First-principles data

Q: What does DFT (r2SCAN) give for Nowotny–Juza LiCdAs?
A: The r2SCAN electron-phonon coupling constant λ at a doping of 0.1 holes per atom is 0.22, the logarithmic average frequency of the Eliashberg function α²F(ω) from r2SCAN with 0.1 doped holes per atom is 16.4 meV, the r2SCAN superconducting transition temperature from anisotropic theory with 0.1 holes per atom is 0.0 K and the superconducting T_c at 0.1 holes/atom (r2SCAN) is 0.0 K.

Task: estimate the DFT (r2SCAN) result for monoclinic Ag2HgSnSe2S2 (space group C2).
Answer: r2SCAN electron-phonon coupling constant λ at a doping of 0.1 holes per atom 0.46, logarithmic average frequency of the Eliashberg function α²F(ω) from r2SCAN with 0.1 doped holes per atom 6.4 meV, r2SCAN superconducting transition temperature from anisotropic theory with 0.1 holes per atom 0.6 K and superconducting T_c at 0.1 holes/atom (r2SCAN) 0.5 K

Q: What does DFT (r2SCAN) give for rhombohedral BiSb3Te6 (space group R3m)?
A: The r2SCAN electron-phonon coupling constant λ at a doping of 0.1 holes per atom is 0.50, the logarithmic average frequency of the Eliashberg function α²F(ω) from r2SCAN with 0.1 doped holes per atom is 6.6 meV, the r2SCAN superconducting transition temperature from anisotropic theory with 0.1 holes per atom is 0.8 K and the superconducting T_c at 0.1 holes/atom (r2SCAN) is 0.8 K.

Task: estimate the DFT (r2SCAN) result for CuGa2AsS2 (space group I-4m2).
Answer: r2SCAN electron-phonon coupling constant λ at a doping of 0.1 holes per atom 0.26, logarithmic average frequency of the Eliashberg function α²F(ω) from r2SCAN with 0.1 doped holes per atom 13.9 meV, r2SCAN superconducting transition temperature from anisotropic theory with 0.1 holes per atom 0.0 K and superconducting T_c at 0.1 holes/atom (r2SCAN) 0.0 K